crystal	case	functional	remark	result
aqueous Si(OSiH3)F2-OSiH3 + F⁻ reaction (Si–O cleavage, SiO2 cluster model)	4 further explicit waters, etchant at 1 mol/L, associative path	r2SCAN-D4/SMD//B3LYP-D4	this method missed its lab check	free energy of adduct intermediate IM3 with respect to the isolated reactants at 25 °C 19.6 kJ/mol; free energy of the product complex with respect to the isolated reactants at 25 °C -6.8 kJ/mol
the aqueous cleavage of the Si-N bond of Si(NH2)2(OH)-NHSiH3 (a cluster model of silicon nitride) by H3PO4 with H3O⁺	3 further explicit waters, etchant at 1 mol/L, its parts already together, associative path	r2SCAN-D4/SMD//B3LYP-D4	this method missed its lab check	free energy of adduct intermediate IM3 with respect to the isolated reactants at 25 °C -69.3 kJ/mol